DFT results

Q: What does PBE+U give for monoclinic MnMg<sub>2</sub>Ba<sub>2</sub>F<sub>10</sub> [C2/m, #12]?
A: The cell length a is 18.65 angstrom, the b-axis length is 5.982 angstrom, the unit cell dimension c is 8.265 angstrom and the conventional unit cell angle β is 111.3 deg.

Task: estimate the GW (G₀W₀@PBE) result for orthorhombic ordered Si<sub>0.5</sub>Ge<sub>0.5</sub> [Pmna, #53] (+4.5% shear strain between [100] and [010]).
Answer: computed E<sub>gap</sub> 0.60 eV
Experiment gives Si0.5Ge0.5 (alloy, amorphous) an optical gap of 1.43 eV (film, hydrogenated a-Si,Ge:H, about 50 at.% Ge, magnetron sputtered, Tauc plot).

Task: estimate the PBE+D3(BJ) result for monoclinic ReWS<sub>2</sub>Se<sub>2</sub> [Pm, #6] (+3% biaxial strain in the (001) plane).
Answer: D(E) averaged from about 0.4 eV below to about 0.4 eV above E<sub>F</sub> 0.423 states/eV per atom, total energy per atom referenced to zero strain 15.13 meV per atom and mean biaxial stress (tension positive) 4.427 GPa

Q: What does LDA give for orthorhombic AlB<sub>5</sub>As<sub>6</sub> [Amm2, #38] (remark: doubtful: it includes the strain energy of another functional's geometry)?
A: The E<sub>form</sub> is 0.51 eV/atom.

Task: estimate the WC result for tetragonal NbTaO<sub>5</sub> [I4mm, #107] (at 8 GPa).
Answer: computed direct band gap 1.278 eV

Task: estimate the GLLB-SC result for tetragonal GaPSe<sub>4</sub> [I-4, #82].
Answer: electron band mass 0.80 m₀

Task: estimate the HSE06@PBE result for monoclinic La<sub>4</sub>S<sub>5</sub>O [Cm, #8] (-3.6% biaxial strain in the (001) plane, other dimensions held).
Answer: computed direct band gap 3.583 eV

Task: estimate the PBE+D3(BJ) result for trigonal Pt<sub>2</sub>TaS<sub>4</sub>Se<sub>2</sub> [P-3m1, #164].
Answer: mass density 8.280 g/cc, average nearest-neighbour interatomic distance 2.452 angstrom, cell length a 3.551 angstrom, unit cell dimension c 15.75 angstrom and mean distance between the platinum site and the 6 closest atoms 2.438 angstrom